Calculated properties

Calculations on Pca2₁ Hf0.5Zr0.5O2 with 3.12% Sc on cation sites and 1.56% H on anion sites (stress-free, single Zr16Hf15ScO63H special quasirandom structure, collective polarization reversal through the Pbcm intermediate with oxygen crossing the cation planes) with HSE06 on r2SCAN+rVV10 geometries (remark: not checked against measurements) yield a ferroelectric switching energy barrier of 175.5 meV per formula unit.
Calculations on the gas-phase silylation Ru(acac)2(CO)2 + SiH2Cl2 → Ru(SiHCl2)(acac)(CO)2 + Hacac (Hacac: acetylacetone (enol), acac: acetylacetonate) with ωB97X-D3(BJ) yield a newly formed Ru–Si bond distance in product 1 of 2.26 Å, a Mayer bond order between the newly bonded Ru and Si atoms in the first product of 1.11, a first product's Hirshfeld charge on ruthenium of 0.32 e, a r_H–O (new bond in product 2) of 1.01 Å and a H-O Mayer BO (bond formed, product 2) of 0.86.
With HSE06 on r2SCAN geometries, we obtain for a Ga atom (bonded to 4 O; 3.39 Å from the defect) at an O vacancy (charge 0; the missing O was bonded to 2 Ga and 1 Zn; nearest metals Ga at 1.4 Å, Zn at 1.9 Å, Ga at 2.0 Å, Ga at 3.3 Å and Ga at 3.4 Å) in non-crystalline Ga-Zn oxide of metal composition Ga:Zn = 1:1 (remark: such values missed their lab check; a learned potential made the glass) a nuclear quadrupole coupling constant C_Q of ⁷¹Ga of -12.6 MHz.
Calculations on SiH3Cl* → SiH3* + Cl* over Si-terminated NiSi2(111) in the presence of 5.2 CH2CHCH2 per nm² (A = 1.15 nm²) with optB88-vdW//rev-vdW-DF2 (remark: the same calculation in rev-vdW-DF2 missed its lab check on clean surfaces' barriers; the layer has a lower arrangement that the search missed; the surface itself rearranges; the layer rearranges into a higher form than its reference, and a lower one may exist; the search may have missed a lower arrangement of the layer; only an estimate, as no saddle converged) yield an E_TS relative to the gas-phase reactant of 1.88 eV and a ΔE_TS relative to the clean surface (gas-phase reference for both) of 1.63 eV.
Calculations on Na on Be's site next to a vacancy of Be in wurtzite BeO (P63mc) (in the lowest form on its migration path) with HSE06 (remark: the pair may not be bound; not checked against measurements) yield a relaxation volume ΔV_rel of the -3 charge state, Fermi energy at the valence band edge of 19.7 Å3 and a defect relaxation volume in charge state -3 at E_F = E_CBM of -4.3 Å3.
With r2SCAN+rVV10//rev-vdW-DF2, we obtain for adsorbed cyclo-CH2CHCHCHCHCH on the (111) surface of platinum (remark: the same calculation in rev-vdW-DF2 missed its lab check) a ΔE_form (ref. CH4(g) and H2(g)) of 4.60 eV.
With r²SCAN, we obtain for the Be_i–B_Ga complex in alpha-GaN (charge +2, Cs symmetry, local vibrational mode: the 8th highest of 13, mostly of atoms other than the defect's B and Be, in a phonon gap) (remark: its lab check passed, but had no case like this) a harmonic frequency ω of 469 cm^-1.
Calculations on Al(N(CH3)2)2(CH3) adsorbed on Al-terminated D023-ZrAl3(110) with RPBE//rev-vdW-DF2 (remark: the same calculation in rev-vdW-DF2 missed its lab check on binding energies) yield a ΔG_ads (harmonic approximation, 200 °C, 10 Pa) of 0.33 eV, a ΔG_ads (harmonic approximation, 300 °C, 10 Pa) of 0.66 eV and a ΔG_ads (harmonic approximation, 400 °C, 10 Pa) of 0.99 eV.
With PBEsol on r2SCAN+rVV10 geometries, we obtain for the ZrN/Al0.75Y0.25N/ZrN stack in short circuit ((0001)-oriented wurtzite film, N-terminated (111) electrodes) (thickness: 8 cation planes, alloy ordering: zigzag chains of the minority cation, electrodes: B1 ZrN strained to the film, domain state: single) (remark: the same calculation in HSE06 missed its lab check; an electrode reconstructed; an interface reacted) an E_C − E_F at the interface that the polarisation points away from of 2.40 eV, an n-type Schottky barrier with polarisation pointing towards the interface of 1.65 eV, a hole Schottky barrier height with polarization pointing away from the interface of 0.36 eV and a depth of the valence-band maximum below the electrode Fermi level (P toward the interface) of 1.11 eV.
Calculations on the reaction Se-Se + H2S → Se-SH + H-Se of one molecule with one Se-Se bond in amorphous GeSe2 (at one 2.35 Å bond picked as typical, with the attacked Se bonded to 1 Se and 1 Ge, and the leaving Se to 1 Se and 1 Ge at an angle of 94° to the bond) with r2SCAN+rVV10 (remark: not checked against measurements; a learned potential made the glass) yield an energy of the pre-reaction complex relative to the gas-phase molecule and the bare glass of -0.34 eV.
Calculations on a Zn atom (bonded to 4 O; 2.91 Å from the defect) at an O vacancy holding one H (charge -1; as H on metal; the missing O was bonded to 2 In and 1 Ga; nearest metals In at 1.6 Å, Ga at 2.4 Å, In at 2.4 Å, Ga at 2.8 Å and Zn at 3.1 Å) in a-InGaZnO (In:Ga:Zn = 2:3:1) with r²SCAN (remark: not checked against measurements; a learned potential made the glass; metals trap two of the electrons, and in HSE06 such forms are almost never as stable as charge +1; without the cell's charged background, about 0.2 eV higher per unit of positive charge; with the core hole its sign may differ) yield an initial-state Zn 1s binding energy relative to the average for zinc in the defect-free film of -0.48 eV and a Zn 1s binding energy shift without final-state effects, relative to the same atom in the absence of the defect of -0.08 eV.
With LDA + Landauer transport, we obtain for the hcp Ru (21-31) twin grain boundary with Mn solute atoms (substitutional solute on the Ru site, 3.21 atoms nm⁻²) (remark: the same calculation in r2SCAN missed its lab check on pure metals' clean boundaries; the functionals differ widely on the added resistance; what a magnetic solute adds depends strongly on the functional; may not be converged) a specific resistance of the spin-up channel of 1.54 fΩ m² and a RA_↓ of 1.65 fΩ m².